When RuSi (Pm3̄m) (in biaxial tension in (110), equal strains in the plane, free along its normal) is calculated with DFT-r2SCAN (remark: run without spin, though a magnetic state lies lower at the highest stress), the mean in-plane true stress (at 0.8% biaxial strain) is 3.20 GPa, the mean in-plane true stress (at 2% biaxial strain) is 7.79 GPa and the mean in-plane true stress (at 4% biaxial strain) is 14.4 GPa.
When an O atom (bonded to 3 Ga; 3.64 Å from the defect) at an O vacancy (charge 0; the missing O was bonded to 3 Ga; nearest metals Ga at 1.6 Å, Ga at 1.7 Å, Ga at 2.3 Å, Ga at 3.2 Å and Ga at 3.3 Å) in amorphous gallium-zinc oxide (5:1 Ga:Zn) is calculated with DFT-r2SCAN (remark: not checked against measurements; a learned potential made the glass; includes a lasting rearrangement of the glass; with the core hole its sign may differ), the initial-state O 1s binding-energy shift (relative to its element's mean in the defect-free film) is 0.53 eV and the initial-state O 1s binding-energy shift (relative to the same atom without the defect) is -0.06 eV.
When the Co_Cu-H_i pair in Cu (Fm3̄m) (108-site supercell, 1.82 Å apart, sharing 4 host neighbours, H beside 5 Cu) is calculated with DFT-r2SCAN (remark: a lower filling of the d orbitals may be missing), the magnetic moment of Co is 1.78 μB and the magnetic moment of H is 0.01 μB.
We ran DFT-HSE06 on a V_O–H complex near the SiO₂/polar GaN interface (2.5 Å into the amorphous SiO2 from interface 1, the Ga face, (0001), of GaN against SiO2) (remark: one site in one model; the passivant doesn't stay bonded at the defect) and found that its net spin moment (charge state +1) is 0.00 μB, its length of the H atom's shortest bond, to O (charge state +1) is 0.973 Å and its intrinsic atomic orbital (IAO) charge of the H atom (charge state +1) is 0.40 e.